Formula; Symmetry; System; Functional; Remark; Result
HgNa₂S₂; #139; -; r²SCAN; doubtful; directionally averaged hole effective mass (harmonic mean) 1.097 m₀
rock salt PbSe; -; -2.4% biaxial strain parallel to (001); PET-MAD-S 1.6 (machine-learned potential); -; "strain energy per atom 14.20 meV/atom; mean in-plane normal stress in the tension-positive convention -3.450 GPa"
AlCd₂Zr; #225; -; GGA-PBEsol; -; lowest zone-center optical phonon frequency (negative if imaginary) 118.5 1/cm
phi-In₂Ag; -; -; GGA-PBEsol; -; bulk resistivity at room temperature 10.0 μΩ cm